Task: estimate the DFT (PBE) result for VGeO4 (Cmmm, No. 65).
Answer: unit-cell edge length a 6.424 Å, b-axis lattice constant 6.454 Å, unit-cell edge length c 2.891 Å, ρ 5.197 g/cc, average nearest-neighbor distance 1.919 Å and closest atom–atom distance 1.907 Å

Task: estimate the DFT (PBE) result for Ru3NbO8 (Cmmm, No. 65).
Answer: unit-cell edge length a 6.684 Å, b-axis lattice constant 6.786 Å and unit-cell edge length c 5.820 Å

Q: What does r2SCAN meta-GGA give for antimony incorporated on the silicon sublattice (site 5 of 5) in Si4C (I-4m2, No. 119) (6.25% Sb-doped)?
A: The unit-cell edge length a is 3.555 Å, the unit-cell edge length c is 25.68 Å, the mean distance between the dopant and its 4 nearest neighbours is 2.491 Å and the change in average atomic volume is 3.061 %.

Task: estimate the DFT (PBEsol) result for B2NAs (C2/m, No. 12).
Answer: unit-cell edge length a 12.80 Å, b-axis lattice constant 2.618 Å, unit-cell edge length c 5.346 Å, ρ 4.264 g/cc, average nearest-neighbor distance 1.628 Å and conventional unit cell angle β 106.0 degrees

Task: estimate the DFT (PBEsol) result for GdGaO3 (gadolinium orthogallate) (C2/m, No. 12).
Answer: unit-cell edge length a 12.83 Å, b-axis lattice constant 3.656 Å, unit-cell edge length c 5.795 Å, ρ 6.735 g/cc, average nearest-neighbor distance 1.966 Å and conventional unit cell angle β 94.17 degrees

Q: What does PBE+D3(BJ) give for HfSTe (P3m1, No. 156)?
A: The unit-cell edge length a is 3.741 Å, the unit-cell edge length c is 6.248 Å, the ρ is 7.417 g/cc, the average nearest-neighbor distance is 2.651 Å and the average layer-to-layer distance is 6.247 Å.

Task: estimate the r2SCAN meta-GGA result for Ge7SeTe6 (R3, No. 146).
Answer: unit-cell edge length a 10.97 Å and unit-cell edge length c 11.05 Å

Task: estimate the DFT (PBEsol) result for Ga substituting for Sn in ZnSnSb2 (I-42d) (1 in 8).
Answer: unit-cell edge length a 6.235 Å, unit-cell edge length c 12.58 Å, mean distance between the dopant and its 4 nearest neighbours 2.661 Å and change in average atomic volume -1.702 %

Task: estimate the DFT (PBEsol) result for TiCuAl4 (I4/mmm).
Answer: unit-cell edge length a 6.328 Å and unit-cell edge length c 5.481 Å

Task: estimate the DFT (PBE) result for tin incorporated on the antimony sublattice in pyrite-type platinum diantimonide (Pa-3, No. 205) (1/16 substitution).
Answer: unit-cell edge length a 6.549 Å, mean distance between the dopant and its 4 nearest neighbours 2.759 Å and change in average atomic volume 0.098 %

Q: What does DFT (PBE) give for NbTiO4 (Cmmm, No. 65)?
A: The unit-cell edge length a is 6.679 Å, the b-axis lattice constant is 6.818 Å, the unit-cell edge length c is 2.993 Å, the ρ is 4.990 g/cc, the average nearest-neighbor distance is 2.007 Å and the average nearest-neighbor distance around Nb (CN = 6) is 2.036 Å.

Task: estimate the PBE+D3(BJ) result for hafnium incorporated on the zirconium sublattice in ZrCl3 (zirconium trichloride) (P63/mcm, No. 193) (1/6 substitution).
Answer: unit-cell edge length a 6.309 Å, unit-cell edge length c 5.991 Å, mean distance between the dopant and its 6 nearest neighbours 2.513 Å and change in average atomic volume -0.043 %

Q: What does DFT (PBEsol) give for HfSi2 (hafnium disilicide) (C2/c, No. 15)?
A: The unit-cell edge length a is 3.653 Å, the b-axis lattice constant is 14.36 Å and the unit-cell edge length c is 3.635 Å.

Q: What does DFT (PBE) give for carbon incorporated on the nitrogen sublattice (site 4 of 4) in TiHf2N3 (P2/m, No. 10) (1/12 substitution)?
A: The unit-cell edge length a is 5.481 Å, the b-axis lattice constant is 3.164 Å, the unit-cell edge length c is 7.713 Å, the mean distance between the dopant and its 6 nearest neighbours is 2.167 Å and the change in average atomic volume is 0.662 %.

Q: What does DFT (PBEsol) give for AlGaCu2O4 (P-3m1, No. 164)?
A: The unit-cell edge length a is 2.911 Å and the unit-cell edge length c is 11.37 Å.

Task: estimate the DFT (PBEsol) result for TiZrGe2O8 (Immm, No. 71).
Answer: unit-cell edge length a 5.946 Å, b-axis lattice constant 6.460 Å and unit-cell edge length c 6.576 Å

Task: estimate the DFT (PBEsol) result for Ge substituting for Al (site 2 of 2) in ScGaAl2O6 (R3) (1 in 8).
Answer: unit-cell edge length a 5.024 Å, unit-cell edge length c 13.38 Å, mean distance between the dopant and its 6 nearest neighbours 2.057 Å and change in average atomic volume 1.701 %

Task: estimate the DFT (PBEsol) result for Si3C2Ge (I-4m2, No. 119).
Answer: unit-cell edge length a 3.261 Å, unit-cell edge length c 14.80 Å, ρ 3.817 g/cc, average nearest-neighbor distance 1.989 Å and closest atom–atom distance 1.920 Å

Task: estimate the PBE+D3(BJ) result for 3R-MoSSe (R3m, No. 160).
Answer: unit-cell edge length a 3.217 Å, unit-cell edge length c 18.46 Å, ρ 6.232 g/cc, average nearest-neighbor distance 2.444 Å and average layer-to-layer distance 6.154 Å

Task: estimate the DFT (PBE) result for InSc3YN5 (R3m, No. 160).
Answer: unit-cell edge length a 3.286 Å and unit-cell edge length c 39.89 Å

Task: estimate the DFT (PBE) result for carbon incorporated on the nitrogen sublattice (site 4 of 4) in MoTaN2 (P3m1, No. 156) (6.25% C-doped).
Answer: unit-cell edge length a 2.907 Å, unit-cell edge length c 11.55 Å, mean distance between the dopant and its 6 nearest neighbours 2.184 Å and change in average atomic volume 0.355 %

Q: What does DFT (PBEsol) give for Al substituting for Ni in CoPt2Ni (Pmmm) (12.5% Al)?
A: The unit-cell edge length a is 2.679 Å, the b-axis lattice constant is 3.606 Å, the unit-cell edge length c is 5.360 Å, the mean distance between the dopant and its 12 nearest neighbours is 2.655 Å and the change in average atomic volume is 0.573 %.

Q: What does r2SCAN meta-GGA give for oxygen incorporated on the carbon sublattice (next to 2 Hf and 4 Zr) in ZrHfC2 (P4/mmm, No. 123) (12.5% O-doped)?
A: The unit-cell edge length a is 3.292 Å, the unit-cell edge length c is 4.663 Å, the mean distance between the dopant and its 6 nearest neighbours is 2.365 Å and the change in average atomic volume is -0.972 %.

Q: What does r2SCAN meta-GGA give for Sn substituting for Sb in rhombohedral Sb (R-3m) (1 in 32)?
A: The unit-cell edge length a is 4.325 Å, the unit-cell edge length c is 11.66 Å, the mean distance between the dopant and its 6 nearest neighbours is 3.143 Å and the change in average atomic volume is -0.504 %.

Q: What does DFT (PBEsol) give for arsenic incorporated on the carbon sublattice in Ag2Ba2CS (P-6m2, No. 187) (1/4 substitution)?
A: The unit-cell edge length a is 4.348 Å, the unit-cell edge length c is 8.789 Å, the mean distance between the dopant and its 3 nearest neighbours is 2.757 Å and the change in average atomic volume is 3.690 %.

Q: What does r2SCAN meta-GGA give for tungsten incorporated on the rhenium sublattice in cubic rhenium trioxide (1/8 substitution)?
A: The unit-cell edge length a is 3.770 Å, the mean distance between the dopant and its 6 nearest neighbours is 1.897 Å and the change in average atomic volume is 0.359 %.

Task: estimate the r2SCAN meta-GGA result for Nb2TaCN2 (I4mm).
Answer: unit-cell edge length a 3.133 Å, unit-cell edge length c 13.42 Å, ρ 10.26 g/cc, average nearest-neighbor distance 2.152 Å and closest atom–atom distance 2.067 Å

Task: estimate the DFT (PBE) result for nickel incorporated on the cobalt sublattice in Heusler Co2MnGe (12.5% Ni-doped).
Answer: unit-cell edge length a 5.748 Å, mean distance between the dopant and its 8 nearest neighbours 2.502 Å and change in average atomic volume 0.856 %

Q: What does DFT (PBE) give for AuAg (P-6m2)?
A: The unit-cell edge length a is 2.927 Å, the unit-cell edge length c is 4.847 Å, the ρ is 14.08 g/cc, the average nearest-neighbor distance is 2.927 Å and the closest atom–atom distance is 2.927 Å.

Task: estimate the r2SCAN meta-GGA result for Zr substituting for Y (site 1 of 3) in LaY3O6 (P3m1) (1 in 12).
Answer: unit-cell edge length a 3.719 Å, unit-cell edge length c 11.80 Å, mean distance between the dopant and its 4 nearest neighbours 2.123 Å and change in average atomic volume -0.868 %

Task: estimate the DFT (PBE) result for arsenic incorporated on the tellurium sublattice (next to 3 In and 3 Sb) in a sheet of InSbTe3 (1/12 substitution).
Answer: unit-cell edge length a 4.261 Å, b-axis lattice constant 7.366 Å, geometric thickness (center to center of the outermost atoms) 7.260 Å, mean distance between the dopant and its 6 nearest neighbours 3.019 Å and change in the in-plane area per atom -1.639 %

Task: estimate the PBE+D3(BJ) result for Cl substituting for Se in 2H-WSe2 (P63/mmc) (1 in 16).
Answer: unit-cell edge length a 3.261 Å